Computed values

Crystal  Case  Functional  Principal ⁹Be hyperfine coupling smallest in magnitude [MHz]  Principal hyperfine value of Be-9, middle in magnitude [MHz]  Largest-magnitude principal ⁹Be hyperfine value [MHz]
monoclinic Ga2O3  (Be(Ga) + F(O)) complex, charge +1, spin 1/2, on the Ga site with 4 O at a mean 1.84 Å and the O site with 3 Ga at a mean 1.91 Å, about C1 symmetry, nucleus: Be with 3 O at 1.59 to 1.74 Å and 1 F at 1.71 Å, part of the defect, 1.74 Å from the atom with the most spin  HSE06 hybrid DFT  0.22  3.62  4.04